Calculated properties

Formula & Space group & Case & Theory & Remark & Result \\
\hline
Al1 N1 & - & Ge-O pair (Ge_Al–O_N), q = 0, point group Cs & RPBE at r2SCAN's lattice & - & interatomic distance d_O–Al from the defect O, averaged over 3 adjacent Al atoms 1.811 Å \\
Pb2ZrTiO6 & R3m & Ca on Pb's site, on the 3a site with 9 O neighbours at a mean 2.77 Å & r2SCAN & this charge state isn't settled & minimum Ca–O interatomic distance in charge state +4 2.40 Å; Ca dopant offset from the lattice site at q = +4 0.25 Å; minimum Ca–O interatomic distance in charge state 0 2.40 Å; Ca dopant offset from the lattice site at q = 0 0.27 Å \\